Calculated properties

copper (Cu) (space group Fm-3m, cubic), Fe replacing Cu at the coherent twin interface with (111) twin plane / r2SCAN (remark: not checked against measurements; an electronic state is unsure) / segregation energy at the site closest to the fault plane (negative = bound): 0.036 eV / ΔE_seg (most favorable site near the fault, negative = segregation favored): 0.001 eV